DFT results

Within derived from G0W0 with the Bethe-Salpeter equation (from r²SCAN) and from G₀W₀@r²SCAN, GaSI [Pca21] is found to have an Eb/Eg,dir (lowest singlet exciton, minimum direct G0W0 gap) of 8.1 %.